Computed values

formula; space group; case; method; remark; result; experimental value
bcc tantalum; -; -; GGA-PBEsol; -; "density of electronic states g(E) within roughly 0.2 eV on either side of the Fermi level 1.329 states/eV per atom; mean Fermi velocity ⟨vF⟩ 6.071 10⁵ m/s; energy relative to the Cccm phase -114.1 meV per atom"; -
Tl2RuCl2Br4; C2/m; -2.25% biaxial strain in the (010) plane; r²SCAN; -; "density of electronic states g(E) within roughly 0.2 eV on either side of the Fermi level 0.174 states/eV per atom; DOS spin polarization near EF -99.57 %; maximum local spin moment 1.499 Bohr magnetons; energy difference ΔE with respect to the unstrained lattice 2.783 meV per atom; ⟨σ∥⟩ (tension positive) -0.594 GPa"; -
BaLaMn2S5; P4/mmm, no. 123; +1.5% equibiaxial strain in (001), other strain components zero; OFR2; -; "density of electronic states g(E) within roughly 0.2 eV on either side of the Fermi level 0.194 states/eV per atom; DOS spin polarization near EF 60.62 %; maximum local spin moment 3.949 Bohr magnetons"; -
GaAlPBi; Pmn21; -; r2SCAN+rVV10; -; density of electronic states g(E) within roughly 0.2 eV on either side of the Fermi level 0.040 states/eV per atom; -
CeSF; P4/nmm; +1.5% biaxial strain in the (001) plane; r²SCAN; doubtful: the average over energy may be far from the value at the Fermi level itself, and can even change the other way; density of electronic states g(E) within roughly 0.2 eV on either side of the Fermi level 1.616 states/eV per atom; -
FeIr4Si2; R-3m, no. 166; -; TPSS; -; "density of electronic states g(E) within roughly 0.2 eV on either side of the Fermi level 0.341 states/eV per atom; DOS spin polarization near EF -3.86 %; maximum local spin moment 3.044 Bohr magnetons"; -
GaP3Sb2; Immm, no. 71; -; SCAN; -; density of electronic states g(E) within roughly 0.2 eV on either side of the Fermi level 0.390 states/eV per atom; -
VHf2SSe5; Cm; -; r2SCAN+D3(BJ); -; "density of electronic states g(E) within roughly 0.2 eV on either side of the Fermi level 0.391 states/eV per atom; DOS spin polarization near EF 67.37 %; maximum local spin moment 1.456 Bohr magnetons"; -
Ti2CN; C2/m; +3% uniaxial strain along [100]; GGA-PBEsol; -; "density of electronic states g(E) within roughly 0.2 eV on either side of the Fermi level 0.326 states/eV per atom; energy difference ΔE with respect to the unstrained lattice 12.04 meV per atom; stress along the uniaxial loading direction (positive for tension) 13.91 GPa"; -
Ti2MoS4Se2; Cm; -; r2SCAN+D3(BJ); -; density of electronic states g(E) within roughly 0.2 eV on either side of the Fermi level 0.506 states/eV per atom; -
CoPt3; Pmmn; -; GGA-PBEsol; -; "density of electronic states g(E) within roughly 0.2 eV on either side of the Fermi level 1.280 states/eV per atom; DOS spin polarization near EF -43.44 %; maximum local spin moment 2.077 Bohr magnetons"; CoPt3 (L1_2 ordered, Pm-3m): ordered moment 1.64 μB (for Co, bulk, chemically ordered, polarized neutron scattering)
NiPW; P-62m, no. 189; under uniaxial strain of -3.6% in the [0001] direction; mBEEF; -; density of electronic states g(E) within roughly 0.2 eV on either side of the Fermi level 0.674 states/eV per atom; -
Fe5Ge; P-3m1, no. 164; +1% equibiaxial strain in (11-20), other strain components zero; GGA-PBEsol; -; "density of electronic states g(E) within roughly 0.2 eV on either side of the Fermi level 0.845 states/eV per atom; DOS spin polarization near EF -20.38 %; maximum local spin moment 2.390 Bohr magnetons; ⟨σ∥⟩ (tension positive) 4.294 GPa"; -
ZrAu5Ag2; I4/mmm; -; MGGAC; -; density of electronic states g(E) within roughly 0.2 eV on either side of the Fermi level 0.341 states/eV per atom; -
NiPdPtSi2; Pmc21, no. 26; -; rev-vdW-DF2; -; density of electronic states g(E) within roughly 0.2 eV on either side of the Fermi level 0.152 states/eV per atom; -
NbS2Se4Sn2; P3m1, no. 156; ε_biax = -1.2% in the (0001) plane; rev-vdW-DF2; -; "density of electronic states g(E) within roughly 0.2 eV on either side of the Fermi level 0.508 states/eV per atom; energy difference ΔE with respect to the unstrained lattice 3.389 meV per atom; ⟨σ∥⟩ (tension positive) -1.762 GPa"; -
lithium thioantimonate; I4/mmm, no. 139; at p = 4.5 GPa; r2SCAN+D4; doubtful: the average over energy may be far from the value at the Fermi level itself, and can even change the other way; density of electronic states g(E) within roughly 0.2 eV on either side of the Fermi level 0.434 states/eV per atom; -
cubic double perovskite strontium chromium rhenium oxide; -; -; r²SCAN; doubtful; "density of electronic states g(E) within roughly 0.2 eV on either side of the Fermi level 0.263 states/eV per atom; DOS spin polarization near EF -100 %; maximum local spin moment 2.575 Bohr magnetons"; -
NiPtCu3; Imm2; -; rMS-RPBEl; -; density of electronic states g(E) within roughly 0.2 eV on either side of the Fermi level 0.842 states/eV per atom; -
indium bismuthide; P4/nmm, no. 129; -; WC; -; "density of electronic states g(E) within roughly 0.2 eV on either side of the Fermi level 0.291 states/eV per atom; mean Fermi velocity ⟨vF⟩ 6.597 10⁵ m/s"; -
CuIr3N; Pm-3m, no. 221; -; HSE; -; "density of electronic states g(E) within roughly 0.2 eV on either side of the Fermi level 0.463 states/eV per atom; isotropic shear modulus μ (Hill approximation) 97.69 GPa; E_VRH 263.7 GPa; elastic stiffness constant C11 466.7 GPa; elastic stiffness constant C12 204.9 GPa; elastic stiffness constant C44 80.19 GPa"; -
B2 HfIr; Pm-3m, no. 221; -; vdW-DF-cx; -; "density of electronic states g(E) within roughly 0.2 eV on either side of the Fermi level 0.878 states/eV per atom; mean Fermi velocity ⟨vF⟩ 5.959 10⁵ m/s"; -
Ga5LaY4; P4/mmm, no. 123; -; r²SCAN; -; density of electronic states g(E) within roughly 0.2 eV on either side of the Fermi level 0.407 states/eV per atom; -
Hf3SSeTe4; P3m1, no. 156; ε_biax = +0.8% in the (0001) plane; rev-vdW-DF2; -; "density of electronic states g(E) within roughly 0.2 eV on either side of the Fermi level 0.230 states/eV per atom; energy difference ΔE with respect to the unstrained lattice 0.882 meV per atom; ⟨σ∥⟩ (tension positive) 0.696 GPa"; -
AlCu3Te4; I-42m, no. 121; under uniaxial strain of +1% in the [001] direction; GGA-PBEsol; -; "density of electronic states g(E) within roughly 0.2 eV on either side of the Fermi level 0.582 states/eV per atom; energy difference ΔE with respect to the unstrained lattice 0.143 meV per atom; stress along the uniaxial loading direction (positive for tension) 0.233 GPa"; -
FeCo2Ga; Fm-3m; +1.6% biaxial strain in the (001) plane, other dimensions held; r²SCAN; -; "density of electronic states g(E) within roughly 0.2 eV on either side of the Fermi level 0.472 states/eV per atom; mean Fermi velocity ⟨vF⟩ 4.353 10⁵ m/s; DOS spin polarization near EF -22.14 %; maximum local spin moment 2.944 Bohr magnetons; energy difference ΔE with respect to the unstrained lattice 7.427 meV per atom; ⟨σ∥⟩ (tension positive) 6.387 GPa"; -
ZrCo3; Pm-3m; on the lattice of ZrIr3; DFT-LDA; -; "density of electronic states g(E) within roughly 0.2 eV on either side of the Fermi level 1.456 states/eV per atom; mean Fermi velocity ⟨vF⟩ 2.027 10⁵ m/s; DOS spin polarization near EF -90.15 %; maximum local spin moment 1.068 Bohr magnetons"; -
BaCo2Ge; P63/mmc, no. 194; at p = 3 GPa; HSE; -; "density of electronic states g(E) within roughly 0.2 eV on either side of the Fermi level 0.256 states/eV per atom; DOS spin polarization near EF -25.87 %; maximum local spin moment 1.917 Bohr magnetons"; -
Zr2GaC; P63/mmc; -; SCAN; -; density of electronic states g(E) within roughly 0.2 eV on either side of the Fermi level 0.318 states/eV per atom; -
AlCu4Ni2; C2/m, no. 12; -; r²SCAN; -; density of electronic states g(E) within roughly 0.2 eV on either side of the Fermi level 0.459 states/eV per atom; -
infinite-layer CuO2Sr; -; ε_biax = -3.6% in the (100) plane; DFT-LDA; -; "density of electronic states g(E) within roughly 0.2 eV on either side of the Fermi level 0.178 states/eV per atom; mean Fermi velocity ⟨vF⟩ 6.658 10⁵ m/s; energy difference ΔE with respect to the unstrained lattice 28.79 meV per atom; ⟨σ∥⟩ (tension positive) -10.78 GPa"; -
Mo2S4SnTe2; Cm, no. 8; -; rVV10; -; density of electronic states g(E) within roughly 0.2 eV on either side of the Fermi level 0.226 states/eV per atom; -